Task: estimate the r²SCAN-D4//ωB97X-D3(BJ) result for the gas-phase abstraction Ru(chd)(CO)3 + H → Ru(cyclo[CH2CHCHCHCHCH])(CO)3 + H2 (chd: 1,3-cyclohexadiene) (remark: the same calculation in ωB97M-V missed its lab check on transition metals' reaction enthalpies).
Answer: ΔH of reaction at 298 K -83.6 kJ mol⁻¹